Calculated properties

At the rSCAN level, In2AlGaSe4 (#8) (remark: doubtful: it includes the strain energy of another functional's geometry) shows an enthalpy of mixing ΔH_mix from the Cm end members InAlSe2 and InGaSe2 of 1.482 meV atom⁻¹.